1. La6MgIn (space group P4/mmm): r2SCAN net magnetization 0.09 μB per atom
2. Sc3BC3 (space group Cmcm): r2SCAN net magnetization 0.00 μB per atom